Compound & System & Functional & Remark & log10 of the gas-surface reaction rate in s⁻¹ per free site at a reactant gas pressure of 1 Torr and 100 °C & log10 of the gas-surface reaction rate in s⁻¹ per free site at a reactant gas pressure of 1 Torr and 200 °C & log10 of the gas-surface reaction rate in s⁻¹ per free site at a reactant gas pressure of 1 Torr and 300 °C & log10 of the gas-surface reaction rate in s⁻¹ per free site at a reactant gas pressure of 1 Torr and 400 °C & log10 k (s⁻¹) for barrier crossing from the adsorbed state, 100 °C & log10 k (s⁻¹) for barrier crossing from the adsorbed state, 200 °C \\
\hline
α-cristobalite SiO₂(101) with 4.9 single Si-OH groups per nm² & reaction O-Cu(dmap)* + H2O → O-Cu(OH)* + Hdmap (co-reactant's ligand exchange; following O-H* + Cu(dmap)2 → O-Cu(dmap)* + Hdmap; the grafted Cu is bonded to one O and one OH of the surface; dmap = 1-dimethylamino-2-propoxo), 1.63 nm² surface cell & transition-state theory on HSE06-D3(BJ)//r²SCAN+rVV10 with a ωB97M-V cluster correction & r2SCAN+rVV10 missed its lab check on barriers; the products lie above the transition state; the reference surface relaxed to a lower form & -2.1 & -1.3 & -0.7 & -0.3 & 0.3 & 2.9 \\